Calculated properties

We ran r2SCAN+rVV10 on a free-standing (001) slab of monoclinic (P21/c) ZrO₂ with 6 cation layers (uncapped, biaxial strain: -3%) (remark: not checked against measurements) and found that its spacing between cation layers 1 and 2 (counted from the surface, mean of both faces) is 2.718 Å, its spacing between cation layers 2 and 3 (counted from the surface, mean of both faces) is 2.710 Å and its spacing between cation layers 3 and 4 (counted from the surface, mean of both faces) is 2.705 Å.
When an unsupported (101) nanosheet comprising 7 cationic layers of orthorhombic Pca21-Hf₀.₅Zr₀.₅O₂ (P_s along c, interleaved Hf and Zr atomic layers, nothing adsorbed) is calculated with r2SCAN+rVV10 (remark: not checked against measurements), the spacing between cation layers 1 and 2 (counted from the polarization's positive face) is 1.360 Å, the spacing between cation layers 2 and 3 (counted from the polarization's positive face) is 2.043 Å, the spacing between cation layers 3 and 4 (counted from the polarization's positive face) is 1.732 Å, the spacing between cation layers 4 and 5 (counted from the polarization's positive face) is 1.877 Å, the spacing between cation layers 5 and 6 (counted from the polarization's positive face) is 1.928 Å and the spacing between cation layers 6 and 7 (counted from the polarization's positive face) is 1.604 Å.